First-principles data

[r2SCAN+rVV10] N-adsorbed Al(110) (θ = 8.9 N/nm², initially adsorbate-free surface), reaction 1/2 N2(g) → N(surface), 0.90 nm² cell (remark: this method missed its lab check; a rebuilt layer, which a real surface needn't reach): integral reaction energy at this coverage, averaged from zero coverage = -2.00 eV, average ΔE of reaction over the coverage range from 6.7 per nm² to the present coverage = -2.24 eV